Calculated properties

orthorhombic MnCo3Pt2Pd2 in Pmmm, #47 by AM05 (remark: doubtful: it includes the strain energy of another functional's geometry) -> enthalpy of formation 0.0 eV atom⁻¹